Simulation summary

Within PET-OMAD-S (machine-learned potential), the (100) surface of In4GaP4As (Imm2) (8.2 Å film) is found to have a surface energy γ of 0.66 J/m2.